Computed values

Q: What does r²SCAN+rVV10 give for MgTe3 in Im-3m?
A: The cell volume per atom is 29 Å³/atom.

Task: estimate the r²SCAN+rVV10 result for zirconium(IV) silicate in I4₁/amd.
Answer: total magnetic moment per atom 0.0 Bohr magnetons per atom